{"formula": "the reactant complex of the gas-phase ligand exchange MoBr4 + SiH2Cl2 → MoHBr3 + SiHBrCl2", "case": "triplet", "xc": "r²SCAN-D4//ωB97X-D3(BJ)", "remark": "not checked against measurements", "enthalpy at 298 K relative to the separated reactants [kJ/mol]": -2.2}